Relaxed structures from a DFT study of these cases:
- an O vacancy with added F near the interface of Al-doped HfO2/SiO2 on Si(001)
- an O vacancy near the interface of Al-doped HfO2/SiO2 on Si(001)

They can include metastable forms and reference structures, such as a clean host or a free molecule. Learned potentials proposed many of the starting structures, and made any amorphous part.

A periodic cell (Al4H4Hf30O129Si122, charge +2), relaxed in r2SCAN:
289
Lattice="10.8885 0 0 0 10.8885 0 1.0586 -0.7859 38.2747" pbc="T T T"
O 2.995 2.775 0.153
Si 9.412 9.162 0.28
Si 1.971 1.53 0.375
Si 9.967 4.212 0.448
Si 6.464 0.735 0.531
Si 1.23 6.477 0.518
Si 7.255 6.886 0.517
Si 4.819 9.895 0.619
Si 4.119 3.826 0.664
Si 0.24 2.576 1.669
Si 8.322 10.745 1.69
Si 8.412 5.324 1.821
Si 2.879 5.401 1.847
Si 0.109 8.1 1.751
Si 5.697 8.088 1.814
Si 3.001 10.812 1.768
Si 5.658 2.542 1.85
Si 9.731 1.234 3.024
Si 1.548 3.944 3.144
Si 7.037 3.948 3.131
Si 4.289 6.746 3.143
Si 1.569 9.434 3.053
Si 4.271 1.255 3.241
Si 9.717 6.722 3.191
Si 7.066 9.395 3.198
Si 0.21 10.788 4.438
Si 8.41 2.593 4.474
Si 0.205 5.329 4.516
Si 5.66 5.337 4.476
Si 2.915 8.096 4.49
Si 5.668 10.763 4.547
Si 2.91 2.629 4.56
Si 8.381 8.049 4.588
Si 1.545 1.243 5.868
Si 7.04 1.257 5.859
Si 4.308 3.992 5.86
Si 9.734 3.965 5.871
Si 1.58 6.702 5.85
Si 6.998 6.675 5.895
Si 4.279 9.418 5.89
Si 9.773 9.433 5.855
Si 8.399 -0.108 7.218
Si 0.205 2.609 7.248
Si 5.667 2.621 7.224
Si 2.953 5.351 7.219
Si 0.219 8.059 7.229
Si 2.918 -0.102 7.256
Si 8.371 5.318 7.26
Si 5.637 8.045 7.257
Si 9.734 1.239 8.598
Si 4.308 1.264 8.597
Si 1.601 3.981 8.57
Si 7.008 3.96 8.618
Si 4.282 6.686 8.618
Si 9.741 6.708 8.601
Si 1.557 9.411 8.608
Si 7.032 9.424 8.572
Si 11.146 5.347 9.938
Si 5.689 -0.105 9.956
Si 11.073 -0.126 9.982
Si 2.946 2.63 9.97
Si 8.366 2.575 9.966
Si 5.648 5.329 9.985
Si 2.918 8.055 9.97
Si 8.366 8.075 9.977
Si 9.777 3.951 11.225
Si 1.576 1.237 11.292
Si 6.989 6.722 11.329
Si 4.318 9.407 11.274
Si 7.037 1.221 11.379
Si 4.304 3.974 11.365
Si 1.577 6.708 11.36
Si 9.697 9.435 11.38
Si 2.985 -0.112 12.626
Si 11.08 2.591 12.638
Si 8.444 5.327 12.552
Si 5.68 2.598 12.723
Si 2.972 5.374 12.736
Si 5.593 8.072 12.734
Si 11.075 8.07 12.718
Si 8.339 -0.139 12.839
Si 7.097 4.023 13.941
Si 1.565 3.975 13.952
Si 9.682 6.685 14.019
Si 1.634 9.417 13.987
Si 4.312 1.22 14.057
Si 9.747 1.28 14.116
Si 4.291 6.7 14.206
Si 6.911 9.38 14.203
Si 6.213 5.746 15.249
Si 0.63 0.207 15.257
Si 2.77 2.481 15.278
Si 10.892 5.109 15.271
Si 7.865 7.515 15.274
Si 8.625 2.956 15.38
Si 3.017 8.255 15.528
Si 5.249 10.501 15.541
O 1.662 1.366 15.76
O 9.78 4.034 15.788
O 4.126 9.377 15.967
H 3.372 3.111 16.477
O 0.712 5.665 16.616
O 6.073 5.035 16.723
H 8.257 7.79 16.68
O 11.181 10.343 16.662
O 7.953 2.544 16.81
O 5.661 0.324 16.945
O 2.246 7.735 16.891
Si 1.179 6.776 17.675
O 10.006 1.452 17.987
Si 10.619 -0.03 18.065
Si 8.491 1.985 18.233
Si 5.586 5.295 18.231
O 10.753 7.555 18.224
O 3.998 5.04 18.262
O 9.443 9.802 18.42
Si 6.119 0.055 18.483
O 5.92 6.816 18.604
O 7.538 0.79 18.697
O 6.316 9.355 18.665
O 1.767 6.054 18.992
Si 9.692 8.371 19.1
O 0.837 -0.154 19.277
O 6.23 4.258 19.283
O 8.277 7.686 19.343
Si 6.65 7.978 19.434
O 8.51 3.046 19.452
Si 2.996 5.142 19.52
O 5.145 0.686 19.609
O 2.556 3.629 19.966
Si 7.406 3.869 20.307
O 10.415 8.785 20.578
Si 11.117 10.357 20.726
O 8.174 5.22 20.788
O 3.675 5.837 20.812
O 9.783 0.43 20.879
O 6.192 7.996 20.965
Si 2.211 3.033 21.45
O 7.155 -0.406 21.574
Hf 5.099 0.912 21.565
O 6.78 3.05 21.584
Si 8.615 0.195 21.953
O 1.079 10.16 22.043
O 3.575 2.329 22.141
Si 8.731 5.899 22.126
O 4.01 10.359 22.126
O 10.395 5.947 22.23
O 1.675 7.689 22.179
O 8.5 7.518 22.25
Al 7.085 8.706 22.259
O 1.79 4.378 22.35
Hf 3.008 6.392 22.577
Hf 10.637 8.164 22.726
O 8.441 1.422 22.989
O 9.23 9.894 22.98
O 8.149 5.016 23.354
Al 11.407 5.051 23.419
O 4.06 7.801 23.436
Hf 2.775 9.544 23.428
O 5.656 1.427 23.507
Hf 7.061 2.9 23.664
O 6.603 8.9 23.905
O 1.807 5.97 24.283
O 0.864 8.981 24.301
O 5.252 3.769 24.413
O 2.686 0.486 24.509
O 10.709 1.161 24.547
Hf 3.914 2.124 24.455
O 10.01 7.119 24.49
Hf 9.112 0.179 24.713
O 10.438 4.301 24.679
O 2.342 3.418 24.933
Hf 5.415 8.078 25.193
O 7.598 3.867 25.449
Hf 8.702 5.681 25.362
O 6.858 6.415 25.359
O 3.84 9.384 25.364
O 7.805 1.422 25.482
Hf 11.404 2.656 25.562
O 4.255 6.328 25.774
Hf 10.991 8.229 25.98
Hf 2.511 5.236 26.078
O 9.478 9.636 26.088
Hf 5.704 4.825 26.15
O 4.352 1.468 26.352
Hf 2.921 -0.11 26.594
O 1.583 1.503 26.823
O 3.934 4.115 27.015
O 1.252 6.742 27.015
Hf 8.187 2.597 27.093
O 0.978 4.228 27.143
O 9.495 7.144 27.06
O 6.385 8.617 27.055
O 1.455 9.335 27.11
O 10.149 2.285 27.237
O 8.827 4.66 27.317
O 6.277 3.292 27.569
O 6.172 5.887 27.928
Hf 8.449 9.189 27.859
O 7.949 0.251 28.146
Hf 10.505 5.567 28.121
O 3.855 9.04 28.174
Hf 4.424 2.44 28.262
O 3.059 0.788 28.55
Hf 1.034 2.471 28.573
Hf 2.03 8.006 28.627
Hf 5.6 7.699 28.718
O 3.55 6.586 28.959
O 10.102 9.411 29.027
O 2.755 3.312 29.224
O 7.984 2.799 29.347
Hf 7.039 4.69 29.265
O 7.604 8.163 29.338
O 5.435 0.889 29.352
O 10.905 4.039 29.525
O 11.517 6.658 29.597
Hf 3.865 -0.553 29.829
O 5.215 3.867 29.846
O 8.919 5.705 29.807
Hf 7.41 1.003 29.895
O 1.875 9.442 30.065
O 11.629 1.332 30.241
Hf 3.583 5.013 30.196
O 6.435 6.274 30.506
O 5.05 8.681 30.452
Hf 10.825 -0.62 30.645
Al 8.079 7.055 30.762
O 8.898 0.092 30.962
Hf 10.913 5.317 31.111
O 1.96 4.907 31.425
O 3.816 -0.018 31.705
O 6.573 0.386 31.728
O 4.025 6.165 31.772
Al 1.164 2.039 31.863
O 7.472 8.238 31.993
O 9.433 6.565 32.092
Hf 5.424 7.625 32.249
O 10.034 9.121 32.233
O 10.878 3.384 32.278
O 0.901 7.065 32.53
Si 5.154 0.074 32.561
O 11.404 0.524 32.582
O 2.687 2.431 32.591
Hf 7.916 10.04 32.698
Si 10.338 7.668 32.93
O 7.217 3.447 33.107
O 5.678 9.544 33.147
Hf 2.549 6.031 33.228
O 6.221 6.065 33.248
O 5.086 1.415 33.432
O 3.529 8.005 33.352
O 9.107 1.364 33.501
O 4.606 3.946 33.468
Si 3.882 2.488 33.661
Si 6.125 4.55 33.73
Si 10.943 3.654 33.95
Si 10.632 0.862 33.975
Si 8.258 2.691 34.128
O 1.037 4.874 34.118
O 9.403 3.806 34.463
O 10.092 7.939 34.523
O 7.592 -0.491 34.643
O 3.468 -0.442 34.64
O 11.374 2.183 34.564
Si 3.192 8.86 34.704
O 10.603 -0.382 34.981
O 3.424 5.859 35.003
O 1.609 8.631 34.965
O 3.478 2.117 35.203
O 6.522 4.522 35.283
O 7.498 2.029 35.379
Si 10.998 8.983 35.433
Si 7.065 0.51 35.806
Si 3.866 0.644 35.807
O 4.021 8.218 35.934
O 5.456 0.478 36.116
Si 3.882 6.639 36.32
Si 6.347 4.934 36.808
O 5.282 6.135 36.944
O 10.867 8.875 37.033
O 2.907 0.256 37.076
O 7.827 0.211 37.209
O 7.746 5.423 37.427
H 10.38 2.876 37.503
O 2.79 6.518 37.496
H 5.603 8.793 37.477
O 5.861 3.623 37.595
O 1.254 4.544 38.252
O 9.39 7.2 38.258

A periodic cell (Al4H4Hf30O129Si122), relaxed in r2SCAN:
289
Lattice="10.8885 0 0 0 10.8885 0 1.0586 -0.7859 38.2747" pbc="T T T"
O 2.994 2.789 0.137
Si 9.41 9.187 0.284
Si 1.97 1.547 0.395
Si 6.467 0.757 0.547
Si 9.973 4.24 0.457
Si 1.238 6.499 0.517
Si 7.262 6.91 0.538
Si 4.824 9.922 0.63
Si 4.119 3.842 0.651
Si 0.245 2.604 1.669
Si 0.119 8.127 1.734
Si 8.329 10.771 1.686
Si 5.659 2.575 1.841
Si 2.892 5.425 1.828
Si 8.426 5.356 1.829
Si 5.705 8.116 1.818
Si 3.01 10.842 1.777
Si 9.736 1.264 3.024
Si 1.56 3.977 3.141
Si 7.043 3.979 3.129
Si 4.294 6.772 3.139
Si 1.574 9.462 3.051
Si 4.282 1.29 3.247
Si 9.733 6.758 3.194
Si 7.075 9.427 3.202
Si 0.221 -0.067 4.426
Si 5.681 -0.088 4.535
Si 8.419 2.629 4.463
Si 2.921 2.666 4.548
Si 0.223 5.365 4.5
Si 5.669 5.372 4.465
Si 2.924 8.126 4.478
Si 8.396 8.083 4.575
Si 1.593 6.736 5.845
Si 9.784 9.471 5.848
Si 1.555 1.281 5.858
Si 7.051 1.295 5.853
Si 4.318 4.031 5.853
Si 9.747 4.005 5.858
Si 7.009 6.714 5.885
Si 4.29 9.454 5.877
Si 2.933 -0.062 7.231
Si 8.415 -0.065 7.198
Si 0.218 2.652 7.226
Si 5.68 2.663 7.204
Si 2.967 5.392 7.203
Si 8.387 5.361 7.236
Si 0.233 8.098 7.208
Si 5.651 8.088 7.235
Si 4.319 1.309 8.578
Si 9.748 1.285 8.581
Si 1.613 4.025 8.556
Si 7.022 4.006 8.596
Si 4.299 6.729 8.6
Si 9.756 6.75 8.585
Si 1.571 9.454 8.585
Si 7.046 9.473 8.555
Si 11.092 -0.078 9.948
Si 5.707 -0.049 9.926
Si 8.384 2.629 9.934
Si 2.958 2.673 9.942
Si 11.16 5.393 9.916
Si 2.936 8.103 9.934
Si 8.383 8.124 9.943
Si 5.668 5.374 9.956
Si 9.79 3.998 11.211
Si 4.33 9.464 11.238
Si 1.589 1.282 11.271
Si 4.319 4.019 11.336
Si 1.6 6.759 11.33
Si 7.012 6.77 11.298
Si 9.718 9.484 11.348
Si 7.053 1.287 11.352
Si 8.46 5.386 12.523
Si 3.003 -0.062 12.588
Si 11.099 2.635 12.608
Si 5.696 2.66 12.699
Si 2.993 5.421 12.695
Si 5.611 8.127 12.671
Si 11.103 8.126 12.676
Si 8.366 -0.072 12.787
Si 1.586 4.024 13.919
Si 7.098 4.106 13.928
Si 4.328 1.269 14.028
Si 9.727 6.737 13.982
Si 1.652 9.472 13.961
Si 9.764 1.327 14.101
Si 6.93 9.45 14.126
Si 4.314 6.76 14.152
Si 0.654 0.255 15.237
Si 2.79 2.532 15.24
Si 10.92 5.154 15.24
Si 6.255 5.883 15.205
Si 7.912 7.614 15.183
Si 8.634 3.024 15.316
Si 3.042 8.291 15.469
Si 5.273 10.532 15.477
O 1.676 1.426 15.735
O 9.797 4.087 15.754
O 4.158 9.405 15.918
H 3.397 3.168 16.434
O 0.748 5.678 16.599
H 8.263 7.884 16.602
O 7.915 2.633 16.731
O 11.253 10.383 16.658
O 6.17 5.378 16.76
O 2.296 7.749 16.843
O 5.71 0.313 16.888
Si 1.253 6.784 17.646
O 9.93 1.454 17.859
Si 10.582 0.004 18.012
Si 8.456 2.069 18.146
O 10.827 7.581 18.199
O 4.118 5.02 18.27
Si 5.646 5.518 18.266
O 9.403 9.811 18.305
Si 6.055 0.15 18.468
O 7.418 0.988 18.687
O 5.763 7.03 18.807
O 6.39 9.491 18.782
O 1.871 6.069 18.953
Si 9.682 8.379 18.974
O 6.495 4.576 19.245
O 8.285 7.644 19.185
O 0.706 -0.076 19.308
O 8.635 3.148 19.332
O 4.899 0.704 19.451
Si 3.068 5.096 19.501
Si 6.728 8.105 19.511
O 2.586 3.615 19.92
Si 7.628 4.034 20.223
O 10.307 8.826 20.483
Si 10.918 10.457 20.731
O 8.58 5.248 20.783
O 3.789 5.834 20.762
O 9.621 0.553 20.882
O 6.584 8.167 21.111
O 6.856 0.204 21.293
Hf 4.883 0.795 21.436
Si 2.007 2.919 21.351
O 6.894 3.261 21.453
Si 8.326 0.399 21.844
O 3.444 2.19 22.085
O 1.94 7.67 22.137
O 0.83 10.038 22.051
O 3.922 10.156 22.128
Si 9.031 5.707 22.243
O 2.062 4.395 22.293
Hf 10.922 8.087 22.445
O 10.648 5.786 22.549
O 8.821 7.321 22.538
Al 7.474 8.521 22.527
Hf 3.165 6.207 22.566
O 8.719 9.849 22.628
O 8.261 1.417 23.119
O 8.177 4.818 23.28
O 5.5 1.438 23.376
Hf 6.857 2.933 23.434
O 4.23 7.633 23.491
Hf 2.873 9.343 23.508
Al 0.841 4.595 23.575
O 6.86 8.894 24.118
O 0.672 8.627 24.232
Hf 3.744 2.092 24.322
O 5.087 3.79 24.325
O 1.919 5.854 24.311
O 2.575 0.343 24.502
O 10.384 3.872 24.52
Hf 8.568 -0.245 24.659
O 10.311 0.631 24.688
O 2.049 3.269 24.731
Hf 8.689 5.123 25.292
O 6.895 6.16 25.289
Hf 5.491 7.923 25.276
Hf 11.182 2.187 25.424
O 7.534 3.401 25.368
O 3.894 9.286 25.36
O 10.181 6.328 25.684
O 7.513 0.847 25.798
O 4.277 6.278 25.884
O 9.244 9.319 26.02
Hf 5.643 4.708 26.14
Hf 2.441 5.2 26.133
Hf 10.951 8.158 26.111
O 4.257 1.442 26.259
Hf 2.927 -0.157 26.589
O 1.499 1.427 26.834
O 3.853 3.99 26.927
O 10.012 2.258 27.132
O 0.9 4.229 27.124
O 1.429 6.746 27.081
O 6.332 8.507 27.066
O 1.442 9.299 27.11
Hf 8.014 2.202 27.156
O 8.647 4.673 27.35
O 6.228 3.204 27.55
O 9.837 7.608 27.824
O 6.098 5.83 27.895
Hf 10.394 5.632 28.027
Hf 8.56 9.22 28.004
Hf 4.367 2.386 28.244
O 3.85 8.999 28.215
O 7.891 0.329 28.293
O 3.103 0.711 28.497
Hf 0.919 2.571 28.494
Hf 5.58 7.641 28.75
Hf 2.05 7.962 28.672
O 3.575 6.554 29.024
O 10.118 9.906 29.035
O 2.703 3.288 29.174
Hf 7.063 4.672 29.19
O 5.396 0.899 29.441
O 7.933 2.787 29.401
O 7.578 8.22 29.395
O 10.8 4.069 29.475
O 11.583 6.598 29.623
O 5.185 3.843 29.801
O 8.879 5.72 29.8
Hf 3.86 -0.574 29.865
Hf 7.364 1.038 30.054
O 1.85 9.463 30.092
Hf 3.565 4.959 30.217
O 11.657 1.459 30.258
O 6.409 6.27 30.456
O 5.015 8.655 30.491
Hf 10.889 -0.47 30.709
Al 8.04 7.051 30.771
O 8.874 0.16 31.11
Hf 10.887 5.34 31.055
O 1.926 4.837 31.447
O 3.781 -0.062 31.755
O 6.522 0.301 31.81
O 4.007 6.107 31.804
Al 1.177 2.156 31.875
O 7.442 8.225 32.024
O 9.425 6.592 32.067
O 10.051 9.144 32.226
O 10.843 3.43 32.337
Hf 5.387 7.604 32.266
O 11.78 7.051 32.531
Si 5.103 0.003 32.64
O 11.427 0.622 32.606
O 2.708 2.461 32.627
Hf 7.931 10.011 32.735
Si 10.339 7.686 32.909
O 7.239 3.43 33.121
Hf 2.517 6.004 33.239
O 6.241 6.041 33.216
O 5.613 9.475 33.236
O 3.483 7.984 33.345
O 5.068 1.372 33.476
O 4.647 3.915 33.518
O 9.123 1.391 33.578
Si 3.896 2.477 33.702
Si 6.154 4.541 33.737
Si 10.656 0.91 34.01
Si 10.922 3.691 34.004
Si 8.26 2.702 34.181
O 1.028 4.897 34.195
O 9.386 3.83 34.538
O 10.078 7.963 34.505
O 11.378 2.228 34.624
O 7.581 -0.489 34.668
O 3.432 -0.449 34.66
Si 3.18 8.845 34.702
O 10.642 -0.369 34.973
O 3.448 5.847 34.995
O 1.602 8.601 34.985
O 3.471 2.108 35.239
O 6.583 4.559 35.283
O 7.456 2.037 35.404
Si 10.994 8.988 35.43
Si 7.047 0.51 35.826
Si 3.849 0.629 35.834
O 4.035 8.212 35.916
O 5.439 0.453 36.137
Si 3.896 6.635 36.31
Si 6.367 4.944 36.811
O 5.3 6.145 36.935
O 10.848 8.893 37.026
O 2.891 0.246 37.102
O 7.825 0.224 37.22
H 10.377 2.902 37.517
O 7.753 5.424 37.457
O 2.802 6.523 37.482
H 5.604 8.819 37.488
O 5.852 3.627 37.567
O 1.26 4.568 38.245
O 9.386 7.224 38.257

A periodic cell (Al4H4Hf30O129Si122, charge +1, net moment 1 μB), relaxed in r2SCAN:
289
Lattice="10.8885 0 0 0 10.8885 0 1.0586 -0.7859 38.2747" pbc="T T T"
O 2.972 2.795 0.168
Si 9.399 9.188 0.261
Si 1.957 1.542 0.379
Si 9.947 4.234 0.447
Si 6.457 0.759 0.538
Si 1.219 6.496 0.499
Si 7.248 6.908 0.539
Si 4.108 3.847 0.645
Si 4.808 9.921 0.619
Si 0.22 2.593 1.661
Si 0.097 8.121 1.733
Si 8.311 10.761 1.689
Si 5.641 2.568 1.846
Si 8.405 5.347 1.835
Si 2.868 5.422 1.83
Si 5.68 8.113 1.815
Si 2.989 10.831 1.772
Si 9.712 1.254 3.021
Si 1.549 9.453 3.048
Si 1.533 3.966 3.13
Si 7.017 3.972 3.133
Si 4.268 6.768 3.135
Si 4.255 1.281 3.24
Si 9.711 6.75 3.19
Si 7.05 9.417 3.198
Si 0.187 -0.083 4.433
Si 8.387 2.611 4.47
Si 0.191 5.346 4.506
Si 5.633 5.36 4.473
Si 2.891 8.112 4.484
Si 5.648 10.784 4.54
Si 2.885 2.65 4.551
Si 8.361 8.068 4.582
Si 1.557 6.717 5.845
Si 1.519 1.264 5.862
Si 7.014 1.277 5.855
Si 4.277 4.015 5.855
Si 9.712 3.986 5.861
Si 6.973 6.699 5.889
Si 4.255 9.438 5.88
Si 9.745 9.453 5.853
Si 2.89 -0.086 7.243
Si 8.367 -0.089 7.214
Si 5.634 2.64 7.212
Si 11.063 2.627 7.242
Si 8.344 5.336 7.246
Si 2.919 5.365 7.219
Si 11.076 8.07 7.215
Si 5.608 8.067 7.251
Si 4.273 1.285 8.584
Si 9.698 1.259 8.593
Si 1.561 3.999 8.575
Si 6.977 3.978 8.6
Si 4.252 6.704 8.609
Si 9.709 6.723 8.594
Si 1.523 9.422 8.587
Si 6.996 9.45 8.574
Si 11.094 5.358 9.946
Si 5.646 -0.073 9.953
Si 11.037 -0.121 9.959
Si 2.907 2.638 9.963
Si 8.324 2.597 9.956
Si 5.62 5.341 9.968
Si 2.876 8.068 9.951
Si 8.334 8.092 9.964
Si 9.716 3.963 11.241
Si 1.53 1.235 11.274
Si 4.275 3.983 11.345
Si 1.536 6.725 11.349
Si 6.957 6.736 11.309
Si 4.258 9.437 11.25
Si 6.994 1.259 11.38
Si 9.665 9.449 11.369
Si 2.92 -0.109 12.629
Si 11.025 2.567 12.62
Si 8.382 5.348 12.577
Si 5.634 2.63 12.741
Si 2.934 5.373 12.701
Si 5.546 8.097 12.673
Si 11.04 8.087 12.716
Si 8.306 -0.111 12.813
Si 1.533 3.944 13.891
Si 4.253 1.225 14.045
Si 7.016 4.079 13.996
Si 9.663 6.697 14.023
Si 1.573 9.431 14.02
Si 9.703 1.274 14.137
Si 4.25 6.732 14.133
Si 6.867 9.401 14.13
Si 10.896 5.083 15.224
Si 7.841 7.576 15.225
Si 0.561 0.189 15.342
Si 2.704 2.471 15.276
Si 6.142 5.865 15.271
Si 8.581 2.987 15.355
Si 2.992 8.237 15.505
Si 5.214 10.493 15.49
O 1.599 1.366 15.788
O 9.764 4.039 15.754
O 4.109 9.357 15.931
H 3.31 3.135 16.455
O 0.847 5.537 16.529
H 8.192 7.922 16.62
O 11.133 10.312 16.743
O 7.878 2.626 16.776
O 5.856 5.439 16.816
O 5.656 0.31 16.876
O 2.289 7.655 16.876
Si 1.188 6.683 17.609
O 9.865 1.373 17.899
O 10.693 7.459 17.933
Si 10.555 -0.06 18.16
Si 8.423 2.038 18.188
Si 5.484 5.481 18.379
Si 6.026 0.105 18.452
O 4.002 4.86 18.51
O 9.474 9.719 18.607
O 7.391 0.932 18.678
O 6.309 9.424 18.694
O 1.724 5.964 18.96
O 5.597 6.972 18.986
O 8.176 7.55 18.985
Si 9.676 8.156 18.986
O 6.481 4.537 19.196
O 0.788 0.082 19.32
O 8.609 3.14 19.355
O 4.911 0.675 19.466
Si 6.696 8.068 19.471
Si 2.808 4.921 19.596
O 2.211 3.44 19.924
Si 7.609 4.069 20.221
O 10.355 8.074 20.443
O 8.494 5.336 20.763
Si 11.453 0.599 20.862
O 9.805 0.934 20.955
O 3.402 5.501 20.991
O 6.675 8.243 21.07
O 7.023 0.226 21.29
Si 1.949 2.517 21.272
Hf 5.014 0.793 21.45
O 6.884 3.292 21.454
Si 8.507 0.51 21.815
O 0.838 10.258 21.916
O 3.399 2.107 21.98
O 3.984 10.226 22.139
Si 9.016 5.825 22.203
O 1.992 7.893 22.178
O 1.11 3.365 22.339
Hf 10.898 8.442 22.268
O 10.628 5.82 22.449
Al 7.559 8.662 22.473
O 8.939 9.912 22.528
O 8.805 7.396 22.642
Hf 3.174 6.459 22.658
O 8.303 1.457 23.142
O 8.227 4.857 23.255
O 5.544 1.5 23.35
Hf 6.919 2.991 23.441
Al 11.493 4.601 23.403
O 4.355 7.799 23.417
Hf 2.89 9.477 23.552
O 1.969 5.628 24.022
O 6.951 9.085 24.072
O 0.805 8.752 24.222
O 5.142 3.809 24.335
Hf 3.832 2.103 24.409
O 2.595 0.423 24.535
Hf 8.607 -0.181 24.649
O 10.398 3.924 24.618
O 10.371 0.698 24.662
O 2.222 3.25 24.918
Hf 5.582 8.006 25.218
Hf 8.729 5.207 25.266
O 6.935 6.262 25.254
Hf 11.271 2.221 25.433
O 7.567 3.497 25.371
O 3.94 9.347 25.357
O 4.294 6.301 25.692
O 10.24 6.38 25.7
O 7.586 0.929 25.792
Hf 2.487 5.14 26.028
Hf 11.042 8.219 26.034
O 9.31 9.376 26.003
Hf 5.691 4.792 26.112
O 4.316 1.497 26.291
Hf 2.972 -0.132 26.656
O 1.513 1.411 26.885
O 3.916 4.111 26.975
O 1.561 6.801 26.952
O 6.335 8.572 27.009
O 10.074 2.325 27.128
O 0.981 4.288 27.145
O 1.478 9.362 27.102
Hf 8.08 2.287 27.155
O 8.688 4.745 27.331
O 6.279 3.283 27.544
O 9.986 7.696 27.838
O 6.137 5.918 27.857
Hf 10.45 5.693 27.987
Hf 8.702 9.306 28.003
O 3.879 9.104 28.179
O 7.962 0.4 28.285
Hf 4.436 2.463 28.281
O 3.163 0.787 28.526
Hf 0.968 2.612 28.506
Hf 2.091 7.994 28.612
Hf 5.636 7.729 28.714
O 3.653 6.658 28.995
O 10.218 10.019 29.028
O 2.75 3.342 29.181
Hf 7.112 4.751 29.154
O 7.651 8.295 29.341
O 7.97 2.861 29.398
O 5.455 0.976 29.455
O 10.819 4.102 29.465
O 11.694 6.592 29.575
O 5.223 3.938 29.785
O 8.938 5.798 29.754
Hf 3.889 -0.525 29.875
Hf 7.425 1.099 30.047
O 1.903 9.495 30.08
Hf 3.589 5.043 30.168
O 11.722 1.512 30.278
O 6.47 6.35 30.426
O 5.073 8.725 30.465
Hf 10.968 -0.415 30.725
Al 8.104 7.124 30.726
Hf 10.94 5.37 31.024
O 8.931 0.204 31.11
O 1.976 4.866 31.443
O 3.83 -0.013 31.765
O 6.579 0.359 31.812
O 4.05 6.161 31.772
Al 1.223 2.213 31.89
O 9.487 6.641 32.029
O 7.502 8.278 31.993
Hf 5.446 7.644 32.232
O 10.114 9.189 32.218
O 10.88 3.48 32.34
O 0.953 7.094 32.519
Si 5.162 0.046 32.637
O 11.473 0.673 32.621
O 2.748 2.494 32.648
Hf 7.985 10.058 32.722
Si 10.396 7.725 32.886
O 7.277 3.465 33.133
Hf 2.566 6.031 33.22
O 6.282 6.077 33.198
O 5.67 9.509 33.215
O 3.538 8.006 33.352
O 5.116 1.402 33.497
O 4.682 3.951 33.51
O 9.163 1.431 33.59
Si 3.941 2.51 33.71
Si 6.186 4.58 33.726
Si 10.698 0.957 34.022
Si 10.956 3.743 34.007
Si 8.3 2.74 34.191
O 1.063 4.949 34.195
O 9.42 3.874 34.548
O 10.12 7.999 34.483
O 11.412 2.279 34.636
O 3.488 -0.433 34.661
O 7.618 -0.447 34.666
Si 3.221 8.864 34.703
O 10.683 -0.327 34.985
O 3.481 5.86 34.992
O 1.64 8.641 34.994
O 3.514 2.136 35.249
O 6.583 4.6 35.284
O 7.5 2.076 35.423
Si 11.025 9.021 35.416
Si 7.081 0.546 35.822
Si 3.889 0.653 35.826
O 4.049 8.223 35.937
O 5.475 0.485 36.158
Si 3.901 6.644 36.312
Si 6.353 4.95 36.812
O 5.288 6.147 36.977
O 10.848 8.897 37.017
O 2.914 0.257 37.087
O 7.847 0.241 37.228
H 10.348 2.902 37.508
O 7.742 5.41 37.473
O 2.786 6.522 37.474
H 5.587 8.817 37.48
O 5.837 3.623 37.56
O 1.235 4.563 38.25
O 9.373 7.223 38.261
